Calculated properties

## t-phase ZrO<sub>2</sub> (space group P42/nmc) with 6.25 cation% Gd and 6.25 cation% Nb, no applied stress, one SQS realization with cell contents Zr<sub>28</sub>Gd<sub>2</sub>Nb<sub>2</sub>O<sub>64</sub>
r2SCAN+rVV10 results
effective coordination number of Gd: 7.8
mean Gd bond length: 2.338 angstrom
effective coordination number of Zr: 6.7
mean Zr bond length: 2.154 angstrom
effective coordination number of Nb: 4.3
mean Nb bond length: 1.923 angstrom

## wurtzite GaN (P63mc), K on Ga's site, charge -2, no free-carrier scattering, 1e20 defects/cm³, averaged over directions
HSE06 (partly with r2SCAN force constants) + T-matrix and Boltzmann transport results
remark: the same calculation in r2SCAN missed its lab check on dopants that give free carriers; the defect's scattering is probably a little low
κ<sub>ph</sub> at 300 K for a 20 nm phonon-boundary scattering length: 15.7 W/(m K)
κ<sub>ph</sub> at 300 K for a 100 nm phonon-boundary scattering length: 32.4 W/(m K)
κ<sub>ph</sub> at 300 K for a 1000 nm phonon-boundary scattering length: 55.6 W/(m K)

## freestanding ZrO<sub>2</sub> membrane with (101) faces and 8 cation layers, derived from the polar oIII polymorph (Pca2_1), polar axis along c, under +3% biaxial strain, 1 OH⁻ adsorbed on the positive surface and 1 H⁺ on the negative surface per 39 Å² cell
r2SCAN on r2SCAN+rVV10 geometries results
remark: not checked against measurements
γ<sub>surf</sub> (mean of both faces, relative to the equally strained crystal and free H2O at 0 K): 1.18 J/m2
energy relative to the bulk monoclinic (P21/c) phase without strain and free H2O at 0 K: 463.9 meV per cation
E<sub>bulk</sub>(parent crystal, same strain) − E<sub>bulk</sub>(monoclinic P21/c, unstrained): 101.1 meV per cation
reaction energy relative to the bare film per pair of charges added to the surfaces, with uptake of H<sub>2</sub>O (negative if favorable): -2.317 eV

## the gas-phase reaction SiMe3(NEt2) + NH3 → SiMe3(NH2) + HNEt2
CCSD(T)//PBE0-D3(BJ) results
remark: not checked against measurements
ΔH(298 K) of reaction: -1.3 kJ/mol

## GaN (P63mc) with Be on 2.08% of the Ga sites (9.2×10²⁰ cm⁻³), periodic array of neutral dopants, at the undoped r2SCAN lattice
r2SCAN results
remark: not checked against measurements
(E<sub>VBM</sub> − E<sub>F</sub>)_SOC − (E<sub>VBM</sub> − E<sub>F</sub>)_noSOC for the rigid-band pristine host with the same number of holes: 0.002 eV

## Rh2P (Fm-3m), (001) top surface, current along [110], single crystal with fully diffuse surfaces
r2SCAN + a Boltzmann size-effect model results
remark: not checked against measurements; its bulk resistivity comes from a calculation that missed its lab check
resistivity of a 5 nm wide square wire at 295 K: 23.9 μΩ cm
resistivity of a 10 nm wide square wire at 295 K: 13.8 μΩ cm
resistivity of a 20 nm wide square wire at 295 K: 8.67 μΩ cm

## α-Al<sub>2</sub>O<sub>3</sub>, vacancy–Si complex (V<sub>O</sub>–Si<sub>Al</sub>), charge 0, spin 1/2, about C1 symmetry, nucleus: O with 4 Al at 1.84 to 2.04 Å, 4.18 Å from the atom with the most spin
r2SCAN on HSE06 geometries results
remark: this charge is never the stable one
oxygen-17 quadrupole coupling constant (QCC): 2.42 MHz
net spin within the atom's Voronoi cell: 0.052 electrons

## a-In-Zn-O (cation ratio In:Zn = 2:1), O atom (bonded to 3 In and 1 Zn; to 2 In and 2 Zn without the defect; 3.01 Å from the defect) at interstitial H (charge -1; as a hydroxyl; nearest metals Zn at 2.3 Å, Zn at 2.5 Å, In at 2.7 Å, In at 2.9 Å and In at 2.9 Å)
r2SCAN results
remark: not checked against measurements; a learned potential made the glass; it may ionize in a larger cell; metals trap two of the electrons, and in HSE06 such forms are almost never as stable as charge +1; includes a lasting rearrangement of the glass; without the cell's charged background, about 0.2 eV higher per unit of positive charge; with the core hole its sign may differ
ΔE<sub>B</sub>(O 1s, initial state) with respect to the pristine-film O average: -0.05 eV
ΔE<sub>B</sub>(O 1s, initial state) with respect to the same site in the defect-free cell: -0.30 eV

## polar orthorhombic (Pca21) HfO2 with Y on 12.5% of the cation sites, Ti on 6.25% of the cation sites and compensating vacancies on 3.12% of the O sites, stress-free, one quasi-random Hf26Y4Ti2O62 cell
HSE06 results
remark: not checked against measurements; the polar phase is strongly distorted
ε<sub>∞</sub> (mean): 4.37

## the gas-phase ligand exchange Cu(iPr-amd) + BH3 → CuH + BH2N(C(CH3)(NCH(CH3)2))(CH(CH3)2), iPr-amd: N,N'-diisopropylacetamidinate
ωB97X-D3(BJ) results
entropy change at 298 K and 1 bar from the separated reactants to the singlet activated complex of step 2 of 2: -173.3 J/(mol K)
vibrational zero-point term in H(TS) − H(separated reactants) for elementary step 2 of 2 along the singlet route: 13.1 kJ/mol

## Al(C2H5)I2 adsorbed on Al-terminated θ-CuAl2(001)
rev-vdW-DF2 results
change in zero-point energy upon adsorption: 0 eV
work-function difference between the surface with and without the adsorbate, one adsorbate per 1.46 nm²: 0.21 eV
maximum harmonic vibrational wavenumber of the adsorbate: 2979 cm^-1

## adsorbate-free Rh (111) facet, Nb atom (in Cl4Nb; bonded to 4 Cl, and to 3 Rh of the surface) of reacted NbCl5 (split into Cl4Nb (on Rh) and Cl (on Rh)), surface coverage 1.01 nm⁻²
r2SCAN on r2SCAN+rVV10 geometries results
remark: other products may be lower
ground-state partial charge on Nb from Bader analysis: 1.90 e
Bader charge on Nb in the core-hole state, including the charge of the hole: 1.49 e
screening electrons gained by the adsorbate with the core hole (Bader count, which overstates charge transfer): 1.23

## a-In–Ga–Zn–O with cation ratio In:Ga:Zn = 3:1:2, O atom (bonded to 3 In and 1 Ga; 3.34 Å from the defect) at an O vacancy holding two H (charge +2; as one H on metal and a hydroxyl; the missing O was bonded to 2 In, 1 Ga and 1 Zn; nearest metals In at 2.0 Å, In at 2.2 Å, Ga at 2.2 Å, Zn at 2.9 Å and Ga at 3.4 Å)
HSE06 on r2SCAN geometries results
remark: such values missed their lab check; a learned potential made the glass; the sign means little, as η is near 1
electric quadrupole coupling constant C_Q of the O-17 nucleus: -3.57 MHz

## CuAu-type InGaAs<sub>2</sub>, Ga vacancy, spin state with total moment 0 μB for defect charge -1 and 1 μB for defect charge -2
DD-r2SCAN results
remark: the spin is unsure; may be a broken-symmetry spin state
ΔQ in the one-dimensional configuration coordinate diagram (-1/-2): 6.59 amu^½ Å
peak atomic displacement for the -1/-2 charge-state pair: 0.32 angstrom

## amorphous SiO2 with 4.1 OH per nm², etch step (*O)2SiF2 + HF(g) → (*O)SiF3 + *OH (HF breaking the Si-O back bond; once the site has reacted with 1 HF), at a site where one Si atom starts bonded to F at 1.57, F at 1.57, O at 1.61, O at 1.61 Å, 1.45 nm² cell
transition-state theory on ωB97M-V//r2SCAN+rVV10 with a CCSD(T) cluster correction results
remark: r2SCAN+rVV10 missed its lab check on barriers; one patch of a glass that a learned potential made; one site of one small amorphous model; the surface is metastable, as it has a lower form
common logarithm of the reaction frequency per free site in s⁻¹ at 25 °C, gas supplied at 1 Torr: -13.9
common logarithm of the reaction frequency per free site in s⁻¹ at 250 °C, gas supplied at 1 Torr: -7.0
common logarithm of the reaction frequency per free site in s⁻¹ at 600 °C, gas supplied at 1 Torr: -3.3
log10 of the rate constant (s⁻¹) from the adsorbed state at 25 °C: -13.9
log10 of the rate constant (s⁻¹) from the adsorbed state at 250 °C: -2.6
log10 of the rate constant (s⁻¹) from the adsorbed state at 600 °C: 3.5

## gas-phase electron-impact dissociative ionization SeO<sub>2</sub>Cl<sub>2</sub> + e⁻ → Cl⁺ + SeO<sub>2</sub>Cl + 2e⁻
CCSD(T)//ωB97X-D3(BJ) results
remark: not checked against measurements
thermochemical reaction threshold ΔE(0 K): 14.95 eV

## NH(ads) on NiAl(110), mixed Al–Ni termination, A = 0.94 nm²
optB88-vdW//rev-vdW-DF2 results
remark: not checked against measurements
average formation energy per adsorbate at a coverage of 1.1 nm⁻², relative to gas-phase NH<sub>3</sub> and H<sub>2</sub>: -0.42 eV
average formation energy per adsorbate at a coverage of 6.4 nm⁻², relative to gas-phase NH<sub>3</sub> and H<sub>2</sub>: -0.54 eV
average formation energy per adsorbate at a coverage of 8.5 nm⁻², relative to gas-phase NH<sub>3</sub> and H<sub>2</sub>: -0.56 eV

## Si-N cleavage reaction in silicon nitride wet etching by aqueous OH⁻ (model cluster Si(OH)<sub>3</sub>-NH<sub>2</sub>), 1 M etchant, 4 more waters treated explicitly, associative channel
ωB97M-V/C-PCM//B3LYP-D4 results
remark: this method missed its lab check; ωB97M-V's Si-N barriers are far below those from measured etch rates
effective activation Gibbs energy at 25 °C (maximum rise above the lowest preceding minimum, reactants included): 47.7 kJ/mol
log10 of the Eyring rate constant per bond (s⁻¹) at 25 °C and 1 M etchant: 4.4

## hydrogen interstitial defect in a-Ga-Zn-O, Ga/Zn = 5/1, realization no. 2 of the 174-atom cell
r2SCAN results
remark: a learned potential made the glass; not checked against measurements
average site energy over all O sites, referenced to the lowest-energy configuration found, q = +1: 0.67 eV
SD of the energy over all O sites, q = +1: 0.36 eV

## an isolated pair of neutral Re and Bi atoms, lowest electronic state found, relative to the separate atoms
scalar-relativistic LDA results
remark: not checked against measurements
interatomic potential at 1 Å: 361.9 eV
interatomic potential at 1.1 Å: 231.6 eV

## hydroxylated (-111) face of monoclinic-phase HfO<sub>2</sub> bearing 2.3 terminal and 2.3 bridging OH groups per square nanometer, C atom (bonded to 3 H and N; one of 10 alike) of intact adsorbed Ta(NMe2)5, surface coverage 0.76 nm⁻²
r2SCAN+rVV10 results
remark: at best metastable, as a reacted form is lower
smallest bond length d(C–H): 1.09 angstrom
longest C–H bond length: 1.10 angstrom
bond length d(C-N): 1.45 angstrom
vertical distance above the highest heavy atom of the adsorbate-free surface: 5.3 angstrom

## clean Ge(100)-p(2×2) with buckled dimers, reacted ClF3 (split into Cl (on Ge) and 3 × F (on Ge)), surface coverage 0.78 nm⁻²
r2SCAN on r2SCAN+rVV10 geometries results
remark: other products may be lower
vacuum level (VL) shift due to the adsorbate, referenced to the adsorbate-free surface: 1.09 eV

## Pca2₁ Hf<sub>0.5</sub>Zr<sub>0.5</sub>O<sub>2</sub> with 6.25% Ge on the cation sites, -3% biaxially strained (001) film, disorder represented by a single Hf<sub>15</sub>Zr<sub>15</sub>Ge<sub>2</sub>O<sub>64</sub> SQS, concerted polarization flip via Pbcm as the oxygens pass between cations from one side of their plane to the other
r2SCAN results
remark: not checked against measurements
switching barrier E<sub>b</sub>: 129.4 meV per formula unit
energy offset of the reversed-polarization state from the starting state, without dopant migration: 3.4 meV per formula unit
half the switched polarization along c: 73.2 μC cm⁻²

## cubic gallium arsenide (GaAs) (F-43m), (111) ISF, electron concentration 2×10²⁰ cm⁻³
r2SCAN results
excess volume per unit fault area, ΔV/A: 0.024 angstrom

## gas-phase dissociative ionization e⁻ + Te(SiMe3)Cl → TeCl⁺ + SiMe3 + 2 e⁻
PBE0-D3(BJ)//ωB97X-D3(BJ) results
remark: not checked against measurements
thermochemical reaction threshold ΔE(0 K): 11.67 eV

## gas-phase reaction Ru(EtCp)Me(CO)2 + H2 → Ru(EtCp)H(CO)2 + CH4
r2SCAN-D4//PBE0-D3(BJ) results
remark: not checked against measurements
ΔH(298 K) of reaction: -83.2 kJ/mol

## reaction PtSi(s) + Pt(CH3)3Cp(g) → Pt2Si(s) + 9/2 C(s) + 7/2 CH4(g)
rev-vdW-DF2 results
remark: this method missed its lab check, putting depositions too far uphill
ΔE<sub>elec</sub> of reaction: -5.64 eV
ΔG<sub>rxn</sub> (200 °C, each gas at 1 bar): -6.93 eV
ΔG<sub>rxn</sub> (300 °C, each gas at 1 bar): -7.18 eV
ΔG<sub>rxn</sub> (400 °C, each gas at 1 bar): -7.41 eV

## β-Si3N4 (P63/m), B on Si's site next to a vacancy of N, charge -1, spin 1/2, on the N site with 3 Si at a mean 1.73 Å, about Cs symmetry, nucleus: N with 3 Si at 1.73 to 1.74 Å, 4.49 Å from the atom with the most spin, mean of 2 alike
HSE06 results
remark: this charge is never the stable one
¹⁴N principal hyperfine coupling constant (smallest in magnitude): 2.81 MHz
intermediate-magnitude principal value of the ¹⁴N hyperfine tensor: 2.83 MHz
largest-magnitude principal component of the nitrogen-14 hyperfine interaction: 3.38 MHz
core polarisation term of the ¹⁴N isotropic HFCC: -0.10 MHz

## encounter complex in the gas-phase silyl-transfer reaction between ScCl<sub>3</sub> and SiH<sub>4</sub> yielding Sc(SiH<sub>3</sub>)Cl<sub>2</sub> and HCl, spin multiplicity 1
ωB97M-V//ωB97X-D3(BJ) results
remark: not checked against measurements
H − H(separated reactants) at 298 K: -38.7 kJ/mol

## Si-N cleavage reaction in silicon nitride wet etching by aqueous OH⁻ (model cluster Si(NH<sub>2</sub>)(OH)<sub>2</sub>-N(SiH<sub>3</sub>)<sub>2</sub>), 1 M etchant, 3 more waters treated explicitly, associative channel
r2SCAN-D4/SMD//B3LYP-D4 results
remark: this method missed its lab check
free energy of the Si–N bond-breaking transition state TS4 relative to the isolated reactants at 25 °C: 32.1 kJ/mol
ΔG(separated reactants → product complex) at 25 °C: -33.7 kJ/mol

## dissociation of InHI<sub>2</sub> into InI<sub>2</sub> and H in the gas phase
CCSD(T)//ωB97X-D3(BJ) results
remark: not checked against measurements
bond dissociation energy at 0 K: 2.70 eV

## adsorbed CH<sub>2</sub>CHCH<sub>2</sub> on CoSi(100) (mixed Co/Si termination, 12.8 Si/nm² preadsorbed), A = 1.17 nm²
optB88-vdW//rev-vdW-DF2 results
remark: the same calculation in rev-vdW-DF2 missed its lab check on clean surfaces; the surface itself rearranges
energy of formation from CH<sub>4</sub>(g) and H<sub>2</sub>(g): 1.88 eV
change in adsorption energy relative to the clean surface (positive = weaker binding): 0.05 eV